DFT results

Task: estimate the transition-state theory on rev-vdW-DF2//r2SCAN+rVV10 (no better than guessing on published processes) result for the initial uptake of tetrakis(dimethylamido)hafnium after the inhibitor (dimethylamino)trimethylsilane (100 Pa; a layer with a one-molecule gap in each cell wherever it stays) on bare W(110) versus AlN(0001), with NH2 on three in four of the top Al atoms and NH3 on the rest (precursor at 10 Pa) (remark: this method missed its lab check on sticking probabilities; first steps on ideal surfaces, not a film's selectivity; this approach missed its lab check on selectivity; uptake on W(110) may be too high).
Answer: log10 of the relative uptake rate on W(110) versus AlN at 150 °C 11.4, log10 of the relative uptake rate on W(110) versus AlN at 250 °C 10.8 and log10 of the relative uptake rate on W(110) versus AlN at 350 °C 10.4